According to PBEsol, substitutional silver on the copper site in LiCu₂Si (lithium copper silicide) [Fm3̄m] (site fraction 1/16) has a density of states within about 0.4 eV of the Fermi energy of 0.215 states/eV per atom.

At the r2SCAN level, a neutral Si vacancy (site 2 of 6) in GeSi6C6Sn [Cm] (28-atom cell) shows a density of states within about 0.4 eV of the Fermi energy of 0.030 states/eV per atom.

At the r2SCAN+rVV10 level, ZnPbTi₄N₂ (zinc lead titanium nitride) [P6̄m2] shows a density of states within about 0.4 eV of the Fermi energy of 0.556 states/eV per atom.

According to HSE06, neutral boron at an interstitial site in TaMo₂ intermetallic [P3̄m1] (36-atom host supercell) has a density of states within about 0.4 eV of the Fermi energy of 0.425 states/eV per atom.